compound & symmetry & method & theoretical energy band gap [eV] \\
\hline
GaAu2BS4 & I-4 & HISS & 2.10 \\